* PSi7 [#38], intermediate pair configuration: DFT-PBEsol theoretical gap between the highest occupied and lowest unoccupied levels 0.000 eV
* ordered Si0.5Ge0.5 [#160], substitutional Mn on the Si site (next to 1 Ge and 3 Si), biaxial ε_∥ = +2.4% in (0001) ({111} in cubic indices), 25% Mn: DFT-HSE06 (remark: doubtful: the moment doesn't fit the electron count, so bands are partly filled on this k-mesh) theoretical gap between the highest occupied and lowest unoccupied levels 0.000 eV, net spin magnetisation per cell 3.37 μB, highest spin magnetic moment among all atomic sites 3.855 μB
* ordered SnS0.8Se1.2 [#164], substitutional P on the S site (site 2 of 2), 25% P substitution: PBE+D3(BJ) theoretical gap between the highest occupied and lowest unoccupied levels 0.000 eV
* ordered Ge0.75Si0.25 [#156], substitutional As on the Si site (site 2 of 2), 1/8 substitution: DFT-PBEsol theoretical gap between the highest occupied and lowest unoccupied levels 0.000 eV
* SrPbTi2O6 [Pmm2], N substituting for O (site 2 of 4), 8.33% N: HSEsol theoretical gap between the highest occupied and lowest unoccupied levels 1.242 eV, net spin magnetisation per cell 1 μB, highest spin magnetic moment among all atomic sites 0.504 μB
* PbSe5Sn4 [#139], substitutional As on the Se site (next to 4 Pb and 2 Sn), 20% As substitution: DFT-HSE06 theoretical gap between the highest occupied and lowest unoccupied levels 0.000 eV
* InAs (indium arsenide) [#205], substitutional Zn on the In site, 1/16 substitution: DFT-PBEsol theoretical gap between the highest occupied and lowest unoccupied levels 0.000 eV
* CaMgSi (calcium magnesium silicide) [#62], neutral vacant Mg site, 24-atom supercell: PBEsol+D3(BJ) theoretical gap between the highest occupied and lowest unoccupied levels 0.000 eV
* MoS3SeW [#156], substitutional Bi on the S site (site 2 of 3), 16.7% Bi substitution: DFT-PBEsol theoretical gap between the highest occupied and lowest unoccupied levels 0.000 eV
* In5P3As2 [Cm]: DFT-PBEsol theoretical gap between the highest occupied and lowest unoccupied levels 0.148 eV
* Ge7Si4Sn3 [#160]: DFT-HSE06 theoretical gap between the highest occupied and lowest unoccupied levels 0.092 eV
* Nb6As5P [C2], S substituting for As (site 1 of 3), 1 in 15: DFT-PBEsol theoretical gap between the highest occupied and lowest unoccupied levels 0.000 eV
* As4Ga3In2P [#8], neutral As-on-In antisite (next to 1 As and 3 P), 30-atom supercell: DFT-PBEsol theoretical gap between the highest occupied and lowest unoccupied levels 0.000 eV
* GeSi5 [#156], neutral vacant Si site (site 4 of 5), 24-atom supercell: SCAN theoretical gap between the highest occupied and lowest unoccupied levels 0.000 eV
* ordered AlP0.25As0.75 [#160], substitutional O on the P site, 1/4 substitution: DFT-r2SCAN (remark: doubtful: the moment doesn't fit the electron count, so bands are partly filled on this k-mesh) theoretical gap between the highest occupied and lowest unoccupied levels 0.000 eV
* ordered W0.5Mo0.5S2 [#187], substitutional Cl on the S site (next to 3 Mo), 25% Cl substitution: DFT (LDA) theoretical gap between the highest occupied and lowest unoccupied levels 0.000 eV